At the LAK on r2SCAN geometries level, an O atom (neighbours Ga at 1.93 Å (which has 5 O), Zn at 2.15 Å (4 O), In at 2.23 Å (6 O), In at 2.23 Å (4 O); 2.47 Å from the defect) at an O vacancy (charge +2; the missing O was bonded to 1 In, 1 Ga and 1 Zn; nearest metals Ga at 2.1 Å, Zn at 2.1 Å, In at 2.5 Å, Ga at 3.0 Å and Zn at 3.4 Å) in non-crystalline InGaZnO4 (remark: such values missed their lab check; a learned potential made the glass) shows a ¹⁷O NMR quadrupolar coupling parameter C_Q of 2.91 MHz and an EFG asymmetry parameter η of 0.44.